Computed values

Formula, Space group, System, Functional, Remark, Substitution energy E_sub [eV]
rhombohedral Sb, R-3m, "substitutional As impurity, 1 in 32", DFT (r2SCAN), -, 0.07
PbCdSeTe, R3m, "Sb on the Se site, 1 in 7", r2SCAN+rVV10, doubtful: it includes the strain energy of another functional's geometry, 1.64